Crystal, Space group, System, Functional, Remark, Result
LiUN2, I41/amd, -, DFT (r2SCAN), -, highest phonon frequency 718 cm-1; highest longitudinal phonon frequency at gamma 705 cm-1; mean phonon frequency 316 cm-1; Debye temperature of the mean phonon frequency 605 K; widest phonon gap 20 cm-1; zero point energy 58.7 meV/atom
HfGeS4, Cmc2_1, -, r2SCAN+rVV10, without LO-TO splitting, highest zone-center phonon frequency 520 cm⁻¹
β-SnF2, P2_12_12_1, n-type conduction, r2SCAN + SOC, -, Seebeck coefficient at 600 K (doping 1e+18 per cm³) -670 μV/K; Seebeck coefficient at 600 K (doping 1e+19 per cm³) -472 μV/K; Seebeck coefficient at 600 K (doping 1e+20 per cm³) -280 μV/K; Seebeck coefficient at 600 K (doping 1e+21 per cm³) -121 μV/K
Ba4OCl6, P6_3mc, -, r2SCAN+rVV10, -, vibrational free energy (50 K) 25 meV/atom; vibrational free energy (100 K) 19 meV/atom; vibrational free energy (200 K) -5 meV/atom; vibrational free energy (298 K) -41 meV/atom; vibrational free energy (600 K) -194 meV/atom; vibrational free energy (1000 K) -456 meV/atom
KLuO2, R-3m, -, DFT (r2SCAN), -, "rms displacement at 298 K (K, c) 0.092 Å; rms displacement at 298 K (K, perpendicular to c) 0.106 Å; rms displacement at 298 K (Lu, c) 0.073 Å; rms displacement at 298 K (Lu, perpendicular to c) 0.059 Å; rms displacement at 298 K (O, c) 0.080 Å; rms displacement at 298 K (O, perpendicular to c) 0.075 Å"
AgMg2InS4, I-42m, hole transport, r2SCAN + SOC, -, highest power factor over relaxation time (300 K) 27 ×10¹⁰ W/(m K² s); highest power factor over relaxation time (600 K) 43 ×10¹⁰ W/(m K² s); highest power factor over relaxation time (900 K) 44 ×10¹⁰ W/(m K² s)
BaGe2As2, P42mc, holes, HSE06 + SOC, -, highest power factor over relaxation time (300 K) 2.0 ×10¹⁰ W/(m K² s); highest power factor over relaxation time (600 K) 5.5 ×10¹⁰ W/(m K² s); highest power factor over relaxation time (900 K) 9.7 ×10¹⁰ W/(m K² s)
LaTiAsO2, Cmcm, -, DFT (r2SCAN), -, rms displacement along one axis at 0 K (La) 0.032 Å; rms displacement along one axis at 0 K (Ti) 0.045 Å; rms displacement along one axis at 0 K (As) 0.038 Å; rms displacement along one axis at 0 K (O) 0.056 Å
CH5ClNO3PZn, P21/c, -, r2SCAN+rVV10, -, mean on site force constant (Cl) 67 N/m
Ba3ZnPtO6, R-3c, holes, r2SCAN + SOC, -, Seebeck coefficient at 600 K (doping 1e+18 per cm³) 756 μV/K; Seebeck coefficient at 600 K (doping 1e+19 per cm³) 558 μV/K; Seebeck coefficient at 600 K (doping 1e+20 per cm³) 359 μV/K; Seebeck coefficient at 600 K (doping 1e+21 per cm³) 153 μV/K
ZrPtSi, Pnma, -, HSE06 + SOC, -, undoped Seebeck coefficient with scattering by density of states (300 K) -27 μV/K; undoped Seebeck coefficient with scattering by density of states (600 K) -46 μV/K; undoped Seebeck coefficient with scattering by density of states (900 K) -48 μV/K
YbPdGa2, Cmcm, -, DFT (r2SCAN), -, highest phonon frequency 218 cm-1; mean phonon frequency 121 cm-1; Debye temperature of the mean phonon frequency 232 K; widest phonon gap 17 cm-1; zero point energy 22.5 meV/atom; isochoric specific heat at 298 K 0.231 J/(g K)
Ag2WSe4, I-42m, -, DFT (r2SCAN), -, powder d 36.8 pm/V; largest d with pump and harmonic polarised alike 50.2 pm/V; Miller ratio 0.177 pm/V
Ba2Ca2SbAsO, I4mm, -, DFT (r2SCAN), -, refractive indices for light polarised (across c) 2.879; refractive indices for light polarised (along c) 2.598
Ca2MnRhO6, P2_1/m, -, r2SCAN+U, -, mean phonon frequency 341 cm-1; Debye temperature of the mean phonon frequency 654 K; widest phonon gap 28 cm-1; zero point energy 63.4 meV/atom; isochoric specific heat at 298 K 0.588 J/(g K)
Mg3B7O13S, I-4c2, -, DFT (r2SCAN), has imaginary modes; without LO-TO splitting, highest zone-center phonon frequency 1263 cm⁻¹
POF, P2_1, -, r2SCAN+rVV10 and r2SCAN, signs depend on the cell's orientation, piezoelectric strain coefficient (d14) 4.9 pC/N; piezoelectric strain coefficient (d16) -4.4 pC/N; piezoelectric strain coefficient (d21) 4.8 pC/N; piezoelectric strain coefficient (d22) 2.3 pC/N; piezoelectric strain coefficient (d23) -7.6 pC/N; piezoelectric strain coefficient (d25) 16.2 pC/N
rock-salt LaSb, -, hole transport, r2SCAN + SOC, "The undoped crystal's own electrons and holes change the coefficient by 10 μV/K or more up to 10²⁰ per cm³ at 300 K, up to 10²⁰ at 600 K and up to 10²⁰ at 900 K, and the second set's often at heavier doping and lower temperature too. Those values, of which some even have their sign reversed, hang on the overlap, and on giving electrons and holes the same relaxation time. r2SCAN can close a real gap. HSE06 gives these bands no gap", Seebeck coefficient at 600 K (doping 1e+18 per cm³) -24 μV/K; Seebeck coefficient at 600 K (doping 1e+19 per cm³) -23 μV/K; Seebeck coefficient at 600 K (doping 1e+20 per cm³) -10 μV/K; Seebeck coefficient at 600 K (doping 1e+21 per cm³) 68 μV/K
HoSeF, Pnma, at 600 K, DFT (r2SCAN), -, median free path (heat carriers) 12 nm; median speed (heat carriers) 2.0 km/s; median lifetime (heat carriers) 5.7 ps
SbSiSe3, R-3, -, r2SCAN+rVV10, -, highest phonon frequency 543 cm-1; mean phonon frequency 169 cm-1; Debye temperature of the mean phonon frequency 323 K; widest phonon gap 121 cm-1; zero point energy 31.3 meV/atom; isochoric specific heat at 298 K 0.298 J/(g K)
Na2AgAs, Cmcm, -, DFT (r2SCAN), -, highest phonon frequency 255 cm-1; highest longitudinal phonon frequency at gamma 255 cm-1; mean phonon frequency 127 cm-1; Debye temperature of the mean phonon frequency 244 K; widest phonon gap 0 cm-1; zero point energy 23.6 meV/atom
zircon GdVO4, -, -, DFT (r2SCAN), -, highest phonon frequency 958 cm-1; highest longitudinal phonon frequency at gamma 949 cm-1; mean phonon frequency 379 cm-1; Debye temperature of the mean phonon frequency 726 K; widest phonon gap 265 cm-1; zero point energy 70.4 meV/atom
RhTiF6, P-1, -, r2SCAN+U and HSE06, -, static dielectric constant 7.0
rock-salt SnSe, Fm-3m, -, HSE06 + SOC, -, undoped carriers of each sign (300 K) 5.7e+17 per cm³; undoped carriers of each sign (600 K) 8.9e+18 per cm³; undoped carriers of each sign (900 K) 2.9e+19 per cm³